Crystal, System, Functional, Remark, Thermodynamically stable charge state at EF = E_VBM of orthorhombic Hf₀.₅Zr₀.₅O₂ [e], Lowest-energy charge state with the Fermi level at the conduction-band minimum of orthorhombic Hf₀.₅Zr₀.₅O₂ [e]
vacant O site near the interface of orthorhombic-phase Hf₀.₅Zr₀.₅O₂(100) on amorphous SiO₂, "0.3 Å into the orthorhombic Hf0.5Zr0.5O2 from interface 1, at a site bonded to 1 Hf + 1 Si + 1 Zr", TASK, one site in one model; shallow levels aren't counted, 2, -2